Calculated properties

- GaZn₅Sc₆ [Cmmm, orthorhombic]: r²SCAN ratio of absorption cross-section to particle volume for a small sphere suspended in water at wavelengths of 400 to 700 nm 16 μm²/μm³, ratio of absorption cross-section to particle volume for a small sphere suspended in water at wavelengths of 700 to 1350 nm 5.0 μm²/μm³